| formula | symmetry | system | functional | remark | result | experiment |
|---|---|---|---|---|---|---|
| cadmium(II) bromide (CdBr₂) | P6₃mc, No. 186 | free-standing 2D crystal, 4-layer stack | rVV10 | - | cleaving energy 0.27 J/m2 | - |
| HgSnBi₂ | Fm3̄m, No. 225 | Al dopant on a Sn site, 1/8 substitution | DFT-LDA | - | D(E) averaged from about 0.4 eV below to about 0.4 eV above E_F 0.588 states/eV per atom | - |
| aluminium oxide (Al₂O₃) | P2₁/c, No. 14 | (010) surface, 12.0 Å thin film | WC | doubtful: it includes the strain energy of another functional's geometry | surface formation energy 1.61 J/m2 | Al2O3 (phase not stated): mean surface energy 0.905 J/m² (polycrystal) |
| Ca3Ag8 | Im-3m | In substituting for Ag (6-fold site), 1 in 32 | r2SCAN meta-GGA | - | substitution energy E_sub -0.34 eV | - |